With r²SCAN, we obtain for RaWS4 in I41/acd a K0 of 18 GPa. Calculations on Al2CuFe in Fm-3m, no. 225 with r²SCAN yield a K0 of 138 GPa. With r²SCAN, we obtain for Au6Ti4N3 in R-3m, no. 166 a K0 of 184 GPa. With PBEsol, we obtain for antiperovskite SnLa3N a K0 of 77 GPa. With r²SCAN, we obtain for Mg3BaGeN4 in I4/m, no. 87 a K0 of 119 GPa. With r²SCAN, we obtain for CoSmGe2 in Cmcm, no. 63 a K0 of 113 GPa. Calculations on Cd2Ba6As2S5 in R-3m, no. 166 with r²SCAN yield a K0 of 46 GPa. Calculations on Mg5Zn11O16H15F15 in P1, no. 1 with r²SCAN yield a K0 of 98 GPa. Calculations on Pt5AgSn2 in P4/mmm with r²SCAN yield a K0 of 197 GPa. With r²SCAN, we obtain for Pt3BaO4 in Pm-3n, no. 223 a K0 of 184 GPa. Calculations on CoBe4CuO6 in P63/mmc, no. 194 with r2SCAN+U yield a K0 of 216 GPa. With r2SCAN+rVV10, we obtain for MgRh3B in Pm-3m a K0 of 201 GPa. Calculations on Rh2GeAs in Pmn21, no. 31 with r²SCAN yield a K0 of 178 GPa. Calculations on TiScYCaO6 in Pc, no. 7 with r²SCAN yield a K0 of 183 GPa. With r²SCAN, we obtain for CaSi4O9 in C2, no. 5 a K0 of 155 GPa. Calculations on Ni3MoNbSi in R3m, no. 160 with r²SCAN yield a K0 of 241 GPa. With r²SCAN, we obtain for PbAs2O6 in C2/c, no. 15 a K0 of 37 GPa. Calculations on Sn3Pb2TlNb4Ti8K in C2/m, no. 12 with r2SCAN+rVV10 yield a K0 of 59 GPa. Calculations on thallium metaborate (TlBO2) in R-3, no. 148 with r²SCAN yield a K0 of 16 GPa. With r2SCAN+rVV10, we obtain for tin sesquioxide (Sn2O3) in R-3, no. 148 a K0 of 40 GPa. With r²SCAN, we obtain for TaSc2C2Br in P-6m2, no. 187 a K0 of 136 GPa. Calculations on thallium(III) arsenate (TlAsO4) in Cmcm, no. 63 with r2SCAN+rVV10 yield a K0 of 59 GPa. With r2SCAN+rVV10, we obtain for BiSr2NaTe in P4/nmm, no. 129 a K0 of 31 GPa. With r2SCAN+rVV10, we obtain for magnesium tetrafluoroborate (Mg(BF4)2) in P-3m1, no. 164 a K0 of 35 GPa.